First-principles data

Ca3Rh4P4 (I-43m)
functional: DFT (r2SCAN)
Rh 4d orbital occupancy per atom: 8.4
occupied Rh 4d band centre relative to E_F: -3.48 eV
P 3p orbital occupancy per atom: 3.9
occupied P 3p band centre relative to E_F: -4.58 eV

PbBaI₄ (C2/m, monoclinic)
functional: r²SCAN+rVV10
Ba 5p orbital occupancy per atom: 6.0
barium 5p band centre (filled states only, valence band top at zero): -12.16 eV
Pb 6s orbital occupancy per atom: 2.0
lead 6s band centre (filled states only, valence band top at zero): -6.69 eV
Pb 6p orbital occupancy per atom: 1.6
I 5p orbital occupancy per atom: 5.5

K₃VMo₃O₁₃·2H₂O (C2/m, monoclinic)
functional: DFT (r2SCAN)
K 3p orbital occupancy per atom: 6.0
potassium 3p band centre (filled states only, valence band top at zero): -10.90 eV
V 3d orbital occupancy per atom: 2.9
vanadium 3d band centre (filled states only, valence band top at zero): -2.93 eV
Mo 4d orbital occupancy per atom: 3.4
molybdenum 4d band centre (filled states only, valence band top at zero): -3.77 eV

filled skutterudite Pt₄LaGe₁₂
functional: DFT (r2SCAN)
Ge 4s orbital occupancy per atom: 1.5
occupied Ge 4s band centre relative to E_F: -8.22 eV
Ge 4p orbital occupancy per atom: 2.6
occupied Ge 4p band centre relative to E_F: -3.21 eV